Simulation summary

HgZnSSe (P3m1), (11-20) surface, 8.1 Å film; DFT-PBEsol; calculated minimum vertical band gap 1.327 eV